Computed values

Calculations on CMoSe₂Ta (P3m1) with rVV10 yield a lowest optical phonon frequency at Γ (imaginary shown as negative) of 101.5 cm-1.
Calculations on Al₆NbNi₄W (C2/m) (constrained to the Ti₄NbWAl₆ lattice) with r2SCAN meta-GGA (remark: without LO-TO splitting) yield a highest optical phonon frequency at Γ of 344 cm-1.
With r2SCAN meta-GGA, we obtain for AlNaS₂ (C2) (constrained to the NaAlSe₂ lattice) a lowest optical phonon frequency at Γ (imaginary shown as negative) of 70.10 cm-1, an ε∞ (isotropic average) of 2.409 and a zero-frequency electronic refractive index (directional average) of 1.552.
Calculations on silver thiophosphate (Pmn2₁) with DFT (PBEsol) (remark: doubtful) yield an ε∞ (isotropic average) of 7.868 and a zero-frequency electronic refractive index (directional average) of 2.805.
Calculations on CdS (P63mc) (at 6 GPa) with PBE0 yield a theoretical Eg of 3.04 eV. In experiments on CdS (phase not stated) at ambient pressure, the band gap is 2.42 eV (direct, bulk).
Calculations on Pt2SSe (P-4m2) (-3% uniaxial strain along [110], other dimensions held) with HSE06 hybrid DFT yield a theoretical Eg (direct) of 1.529 eV, a strain energy Es of 7.880 meV/atom and a uniaxial stress σ (positive in tension) of -4.186 GPa.
Calculations on Pd₃Ti₅ (P4/mmm) with r2SCAN meta-GGA yield a crystallographic density Dx of 7.323 g/cm³, a nearest-neighbor distance averaged over all atoms of 2.757 Å, a unit-cell parameter a of 2.923 Å, a lattice parameter c of 14.83 Å and a mean first-shell distance ⟨R⟩ for the Pd site of 2.909 Å.
Calculations on CuS₈Sc₅ (F-43m) with r2SCAN meta-GGA yield an E_f of -1.99 eV/atom.
With PBEsol+D3(BJ), we obtain for Mg2SiO4 (P-3m1) (remark: doubtful: it includes the strain energy of another functional's geometry) an E_f of -2.86 eV/atom. Experiment gives Mg2SiO4 (olivine, Pnma) a formation enthalpy of -508.2 kcal/mol (298 K).
Calculations on Cu₂O₃Pb (P2/m) with DFT (PBEsol) yield a theoretical Eg of 0.00 eV.
With PET-MAD-S 1.6 (machine-learned potential), we obtain for InSTl (Cmcm) an E_f of -0.45 eV/atom.
With r2SCAN meta-GGA, we obtain for Ca₆OSi₂ (Fm-3m) a volume of 24.2 Å^3/atom.
Calculations on gadolinium aluminate (R-3c) with HSE06 hybrid DFT yield a magnetic moment per atom of 1.40 μ_B/atom.
With PET-MAD-S 1.6+D3(BJ) (machine-learned potential), we obtain for NOTa (I4₁md) (under biaxial strain of -3% in the (001) plane) a lowest optical phonon frequency at Γ (imaginary shown as negative) of 76.86 cm-1.
Calculations on CsCu₃Se₂ (P-3m1) with r2SCAN meta-GGA yield a volume of 29.7 Å^3/atom.
Calculations on Ba₄GeS₄Se₄Si (Pm) with DFT (PBEsol) yield a theoretical Eg of 2.02 eV.
Calculations on AsBaMnNiSb (C222₁) with DFT (PBEsol) yield a K0 of 58 GPa.
Calculations on N₅TaTi₂W₂ (P3m1) with r2SCAN meta-GGA yield a unit-cell parameter a of 2.893 Å, a lattice parameter c of 13.97 Å, a crystallographic density Dx of 11.72 g/cm³ and a nearest-neighbor distance averaged over all atoms of 2.147 Å.
Calculations on AsFrNa₂Se₄ (I-42m) with TASK yield an electron effective mass m* of 1.02 m_0.
With PET-MAD-S 1.6 (machine-learned potential), we obtain for MgCd3S3Se (P3m1) a lowest optical phonon frequency at Γ (imaginary shown as negative) of 32.18 cm-1.
With WC, we obtain for CdSnTe₂ (R-3m) (constrained to the MgSnTe₂ lattice) an average DOS within approximately ±0.2 eV of the Fermi level of 0.291 states/eV per atom and a mean Fermi velocity ⟨vF⟩ of 6.451 10⁵ m/s.
Calculations on Cd3HgTe4 (R3m) with DD-r²SCANH yield a theoretical Eg of 1.03 eV. Measurements on Cd0.75Hg0.25Te (alloy, F-43m) find an optical gap of 1.15 eV (film, electrodeposited as x = 0.72, annealed at 300 C with Hg loss, optical absorption).
With DFT-LDA, we obtain for vanadium carbide (Cmcm) (constrained to the VB lattice) an average DOS within approximately ±0.2 eV of the Fermi level of 0.762 states/eV per atom and a mean Fermi velocity ⟨vF⟩ of 3.710 10⁵ m/s.
Calculations on Sr2SnSiGe (Pm) with PBEsol+D3 yield an E_f of -0.58 eV/atom.